| Compound | Space group | System | Functional | Softest optical mode frequency at q = 0 (negative if unstable) [1/cm] |
|---|---|---|---|---|
| YAlO3 | R-3c | +1.5% biaxial strain in the (0001) plane | GGA-PBEsol | 49.85 |
| wurtzite AlN | P63mc | -1.6% biaxial strain in the (0001) plane | PBEsol+D3(BJ) | 226.7 |
| FeAg | P4/mmm | on the lattice of FePt | MACE-MPA-0 (machine-learned potential) | 174.3 |
| Ge2SSe | R-3m | - | GGA-PBEsol | -83.35 |